First-principles data

Ba$_{4}$TiIrO$_{8}$ (space group Cmmm) was studied in r²SCAN, where its per-atom electron population of the occupied Ba(5p) states equals 5.9, its occupied Ba 5p band centre relative to the VBM equals -11.98 eV, its per-atom electron population of the occupied Ti(3d) states equals 2.0, its occupied Ti 3d band centre relative to the VBM equals -4.07 eV, its per-atom electron population of the occupied Ir(5d) states equals 6.7 and its occupied Ir 5d band centre relative to the VBM equals -3.59 eV.
Within r²SCAN, MnIr$_{4}$CuGa$_{2}$ (space group P4/mmm) is found to have a per-atom electron population of the occupied Ga(4s) states of 1.2, a mean energy of the filled gallium 4s states measured from the Fermi level of -7.91 eV, a per-atom electron population of the occupied Ga(4p) states of 2.4 and a mean energy of the filled gallium 4p states measured from the Fermi level of -4.66 eV.
Sn(CH3)2(SCN)2 (space group Pmmn) was studied in r2SCAN+rVV10, where its per-atom electron population of the occupied Sn(5s) states equals 1.0, its occupied Sn 5s band centre relative to the VBM equals -6.94 eV, its per-atom electron population of the occupied Sn(5p) states equals 1.5, its occupied Sn 5p band centre relative to the VBM equals -4.30 eV, its per-atom electron population of the occupied C(2p) states equals 2.8 and its occupied C 2p band centre relative to the VBM equals -3.92 eV.
Within r²SCAN, La$_{2}$NiAs$_{2}$ (space group P6$_{3}$/mmc) is found to have a per-atom electron population of the occupied La(5d) states of 2.0, a per-atom electron population of the occupied La(4f) states of 0.2, a mean energy of the filled lanthanum 4f states measured from the Fermi level of -1.64 eV, a per-atom electron population of the occupied Ni(3d) states of 8.9, a mean energy of the filled nickel 3d states measured from the Fermi level of -1.42 eV and a per-atom electron population of the occupied As(4s) states of 1.5.